We ran PBE on a magnesium substitutional on titanium (Mg$_{\mathrm{Ti}}$) (site 5 of 5) in orthorhombic Ti$_7$TaSi$_8$ (Pmmm) (1 out of 14) and found that its electronic density of states near the Fermi level (within about 0.4 eV) is 0.572 states/eV per atom. We ran HSEsol on the (11-20) surface of MgZnSSe (P3m1) (4.1 Å film) and found that its ionization potential is 7.06 eV. We ran PBEsol on In substituting for Cd in CdHgSeTe (R3m) (1 in 7) and found that its theoretical energy of the lowest unoccupied state relative to the highest occupied state is 0.000 eV. We ran r2SCAN+D3(BJ)-ATM on MnP-type PdGe (Pnma) and found that its electronic density of states near the Fermi level (within about 0.2 eV) is 0.244 states/eV per atom.